HSE run on In4SbN3 (P-43m) (remark: doubtful: it includes the strain energy of another functional's geometry) finished: ΔE_mix vs. F-43m InSb and F-43m InN = 367.0 meV atom⁻¹